Computed values

Within DFT (r2SCAN), cubic SnS2O6 (Pa-3, no. 205) is found to have a theoretical density of 3.653 g/cm3, a mean nearest-neighbour (NN) spacing of 1.598 Å, an a-axis lattice constant of 7.973 Å and an average nearest-neighbor distance at the 3-coordinate S site of 1.542 Å.
In2AlSb3 (P3m1) was studied in DFT-PBE, where its theoretical density equals 5.034 g/cm3, its mean nearest-neighbour (NN) spacing equals 2.776 Å, its a-axis lattice constant equals 4.588 Å, its unit cell dimension c equals 11.25 Å and its average nearest-neighbor distance at the 4-coordinate Sb site equals 2.812 Å.